DFT-r2SCAN predicts that WTcSb (F-43m) has a thermal pressure coefficient at 300 K (r2SCAN) of 3.43 MPa/K and an absolute value of the r²SCAN mean coefficient of linear thermal expansion (CLTE) at 300 K of 5.7 10⁻⁶/K. DFT-r2SCAN gives Ba2LaSbO6 (R-3) a thermal pressure coefficient at 300 K (r2SCAN) of 3.16 MPa/K and an absolute value of the r²SCAN thermal pressure coefficient γV at 300 K of 3.16 MPa/K. r²SCAN+rVV10 predicts that corundum-type Ti2O3 has a thermal pressure coefficient at 300 K (r2SCAN) of 4.02 MPa/K. DFT-r2SCAN predicts that KLaO2 (R-3m) has a thermal pressure coefficient at 300 K (r2SCAN) of 2.95 MPa/K and an absolute value of the r²SCAN thermal pressure coefficient γV at 300 K of 2.95 MPa/K. DFT-r2SCAN predicts that Th3Si2 (P4/mbm) has a thermal pressure coefficient at 300 K (r2SCAN) of 2.19 MPa/K. DFT-r2SCAN gives Li3Br2Cl (P-3m1) a thermal pressure coefficient at 300 K (r2SCAN) of 4.58 MPa/K and an adiabatic temperature rise per unit pressure at 300 K from r2SCAN of 23.0 K/GPa. DFT-r2SCAN predicts that marcasite-type RuSb2 (Pnnm) has a thermal pressure coefficient at 300 K (r2SCAN) of 2.66 MPa/K and an absolute value of the r²SCAN mean coefficient of linear thermal expansion (CLTE) at 300 K of 7.3 10⁻⁶/K. r²SCAN+rVV10 predicts that Na2ZnSiSe4 (I-42m) has a thermal pressure coefficient at 300 K (r2SCAN) of 2.79 MPa/K and an adiabatic temperature change with pressure dT_ad/dP (300 K, r2SCAN with dispersion) of 14.5 K/GPa. DFT-r2SCAN gives NpS2 (Fm-3m) a thermal pressure coefficient at 300 K (r2SCAN) of 2.91 MPa/K. DFT-r2SCAN predicts that SrCaPb2Te4 (P4/mmm) has a thermal pressure coefficient at 300 K (r2SCAN) of 2.55 MPa/K. DFT-r2SCAN gives SrSiF6 (R-3m) a thermal pressure coefficient at 300 K (r2SCAN) of 4.35 MPa/K. DFT-r2SCAN predicts that 2H-CuInO2 (P63/mmc) has a thermal pressure coefficient at 300 K (r2SCAN) of 1.64 MPa/K and a coefficient of linear thermal expansion α along the lowest-expansion axis (300 K, r²SCAN) of 2.4 10⁻⁶/K.